DFT results

We ran r2SCAN on HSE06 geometries on the calcium-hydrogen pair (Ca<sub>Hf</sub>–H<sub>i</sub>) in monoclinic hafnium oxide (P2<sub>1</sub>/c, monoclinic) (charge 0, spin 1/2, about C1 symmetry, nucleus: Hf with 7 O at 2.05 to 2.28 Å, 2.12 Å from the atom with the most spin) (remark: this charge is never the stable one; the isotropic part lacks core polarization) and found that its A<sub>iso</sub>(¹⁷⁷Hf) is -16.3 MHz and its ¹⁷⁷Hf anisotropic hyperfine parameter b (A∥ = a + 2b) is -0.56 MHz.